RuCo (Pm), +1.5% biaxial strain in the (001) plane
functional: PBEsol
a-axis length: 4.506 Å
cell length b: 2.620 Å
lattice parameter c: 8.389 Å
volumetric mass density: 10.92 g/cm³
average nearest-neighbour interatomic distance: 2.520 Å
distance from ruthenium to the closest atom in its first coordination shell: 2.515 Å

orthorhombic HfNb₂O₉Pb₃ (Cmmm, orthorhombic), +1.2% (001) biaxial strain
functional: r2SCAN
a-axis length: 5.856 Å
cell length b: 17.47 Å
lattice parameter c: 4.047 Å
volumetric mass density: 9.064 g/cm³
average nearest-neighbour interatomic distance: 2.206 Å
distance from hafnium to the closest atom in its first coordination shell: 2.024 Å